Calculated properties

hybrid DFT (HSE06) predicts that a dangling bond on a Si atom bonded to three O, with H added, near the interface of SiO2 on Si(110) in model no. 2 (within non-crystalline SiO2, 3.5 Å from interface no. 1) (remark: one site in one model) has a net spin magnetic moment in charge state 0 of 0.00 Bohr magnetons.

hybrid DFT (HSE06) predicts that Mg substitutional at the Mo site of freestanding single-layer 2H-MoSe2 (remark: such sites, shapes and spins missed their lab check) has a M_tot (spin only, q = +1) of 1 Bohr magnetons, a d(Mg–Se) to the nearest neighbour at q = +1 of 2.63 angstrom, a Bader partial charge on the Mg atom, cell charge +1 of 1.65 e, a d(Mg–Se) to the nearest neighbour at q = 0 of 2.62 angstrom, a Bader partial charge on the Mg atom, cell charge 0 of 1.66 e and a d(Mg–Se) to the nearest neighbour at q = -1 of 2.63 angstrom.

HSE06+D3(BJ) predicts that (V_S + N) near the interface of monolayer WS2 with an overlying amorphous HfO2 film (within 1L WS2, 1.5 Å away from interface no. 1) (remark: one site in one model) has a net spin magnetic moment in charge state 0 of 1 Bohr magnetons, a shortest bond distance from the N atom, to a neighbouring W, charge state 0 of 2.002 angstrom, an IAO charge of the N atom, charge state 0 of -0.65 e and a Hirshfeld spin moment of the N atom carrying the most spin, charge state 0 of 0.28 Bohr magnetons.

hybrid DFT (HSE06) predicts that H interstitial near the HfO2–Ge(001) interface (1.4 Å into the amorphous HfO2 from interface 2, the lower (001) face of Ge against HfO2, bonded to 1 O at charge +1, bonded to 2 Hf at charge -1) (remark: one site in one model) has a net spin magnetic moment in charge state +1 of 0.00 Bohr magnetons, a shortest bond distance from the H atom, to a neighbouring O, charge state +1 of 0.964 angstrom and an IAO charge of the H atom, charge state +1 of 0.37 e.